{"formula": "amorphous In-Ga oxide (In:Ga = 3:1)", "case": "O atom (bonded to 2 In and 1 Ga at 1.85 to 2.25 Å), defect-free, quenched sample 3", "xc": "r2SCAN meta-GGA", "remark": "such values missed their lab check; a learned potential made the glass; the sign means little, as η is near 1", "quadrupole coupling C_Q of ¹⁷O [MHz]": -3.26, "field-gradient asymmetry η": 0.91}
{"formula": "amorphous In-Ga-Zn oxide (In:Ga:Zn = 1:3:2)", "case": "O atom (bonded to 2 Ga and 1 Zn; 3.09 Å from the defect) at an O vacancy (charge 0; the missing O was bonded to 3 Ga; nearest metals Ga at 1.4 Å, Ga at 1.6 Å, Ga at 3.3 Å, Zn at 3.3 Å and Zn at 3.3 Å)", "xc": "LAK on r2SCAN geometries", "remark": "such values missed their lab check; a learned potential made the glass", "quadrupole coupling C_Q of ¹⁷O [MHz]": 4.31}
{"formula": "amorphous InGaZnO4", "case": "O atom (bonded to 2 In and 2 Ga; to 1 In and 2 Ga without the defect; 3.85 Å from the defect) at an O vacancy (charge 0; the missing O was bonded to 2 Ga and 1 Zn; nearest metals Ga at 1.1 Å, Zn at 2.1 Å, Ga at 2.8 Å, Ga at 3.0 Å and Ga at 3.2 Å)", "xc": "LAK on r2SCAN geometries", "remark": "such values missed their lab check; a learned potential made the glass", "quadrupole coupling C_Q of ¹⁷O [MHz]": -3.90}
{"formula": "non-crystalline Ga2O3", "case": "O atom (bonded to 3 Ga; 3.96 Å from the defect) at interstitial H (charge +1; as a hydroxyl; nearest metals Ga at 2.4 Å, Ga at 2.5 Å, Ga at 2.6 Å, Ga at 2.6 Å and Ga at 2.7 Å)", "xc": "LAK on r2SCAN geometries", "remark": "such values missed their lab check; a learned potential made the glass", "quadrupole coupling C_Q of ¹⁷O [MHz]": 4.78}
{"formula": "amorphous gallium-zinc oxide (5:1 Ga:Zn)", "case": "O atom (bonded to 3 Ga at 1.86 to 1.91 Å), defect-free, quenched sample 2", "xc": "r2SCAN meta-GGA", "remark": "such values missed their lab check; a learned potential made the glass", "quadrupole coupling C_Q of ¹⁷O [MHz]": 5.73, "field-gradient asymmetry η": 0.68}
{"formula": "amorphous mixed oxide of indium, gallium and zinc in the atomic proportions 3:1:2", "case": "O atom (bonded to 1 Ga and 3 Zn at 1.85 to 2.11 Å), defect-free, quenched sample 6", "xc": "HSE06 on r2SCAN geometries", "remark": "such values missed their lab check; a learned potential made the glass", "quadrupole coupling C_Q of ¹⁷O [MHz]": -3.36}
{"formula": "amorphous mixed oxide of indium, gallium and zinc in the atomic proportions 2:1:1", "case": "O atom (bonded to 1 In, 1 Ga and 1 Zn; 2.70 Å from the defect) at an O vacancy holding one H (charge +1; as H on metal; the missing O was bonded to 2 Ga and 1 Zn; nearest metals Ga at 1.8 Å, Zn at 1.9 Å, Ga at 2.6 Å, Ga at 2.7 Å and Ga at 3.7 Å)", "xc": "r2SCAN meta-GGA", "remark": "such values missed their lab check; a learned potential made the glass", "quadrupole coupling C_Q of ¹⁷O [MHz]": 4.82, "field-gradient asymmetry η": 0.58}